Calculated properties

the dissociation step AlH₃(N(CH₃)₃)(ad) → AlH₃(ad) + N(CH₃)₃(ad) on the Ru(0001) slab was studied in optB88-vdW//rev-vdW-DF2 (remark: the same calculation in rev-vdW-DF2 missed its lab check; it probably has a faster way to split), where its activation barrier relative to the adsorbed reactant equals 1.28 eV and its apparent activation energy relative to the gas-phase reactant equals -2.69 eV.
Within r²SCAN+rVV10, the reaction [C5H7O2]* + Ru(dmbd)(CO)3 → [C5H7O2]Ru(dmbd)(CO)2* + CO (Ru(dmbd)(CO)3 = tricarbonyl(2,3-dimethylbutadiene)ruthenium) at a full inhibitor layer of acetylacetone (enol) (bound by Hacac → C5H7O2* + ½ H2; 3.4 per nm²), less one molecule per cell, on TiN (100), bare (simulation cell cross-section 1.78 nm²) (remark: not checked against measurements; from a constrained structure, not a true saddle) is found to have an ETS relative to the separated reactants of 2.20 eV.
the gas-phase dissociative ionization e⁻ + Mo(NtBu)2F2 → Mo(NtBu)F2⁺ + NtBu + 2 e⁻ was studied in ωB97M-V//ωB97X-D3(BJ) (remark: not checked against measurements; the double hybrid and the other functionals disagree), where its thermochemical reaction threshold ΔE(0 K) equals 12.27 eV.
An O atom (neighbours Ga at 1.88 Å (which has 4 O), In at 2.18 Å (6 O), In at 2.26 Å (5 O), In at 2.29 Å (5 O); 2.72 Å from the defect) at an O vacancy (charge 0; the missing O was bonded to 2 In and 2 Zn; nearest metals Zn at 1.5 Å, Zn at 1.9 Å, In at 1.9 Å, In at 2.4 Å and Ga at 3.5 Å) in amorphous InGaZnO₄ generated with a cooling rate of 270 K/ps was studied in LAK on r²SCAN geometries (remark: such values missed their lab check; a learned potential made the glass), where its ¹⁷O quadrupole coupling C_Q (eQV_zz/h) equals 2.78 MHz and its quadrupole asymmetry parameter η equals 0.59.